DFT results

When rutile vanadium(IV) oxide (P42/mnm, no. 136) is calculated with HSEsol, the net magnetization is 0.3 μB/atom. We ran PBE+U on Bi2RuFeO6 (P4/mmm) (at 8 GPa) and found that its net magnetization is 0.6 μB/atom. We ran PBE on MnNiAs (Pnma, no. 62) and found that its net magnetization is 0.0 μB/atom. When MnGeTe2 (Pmmm, no. 47) is calculated with PBE, the net magnetization is 0.0 μB/atom.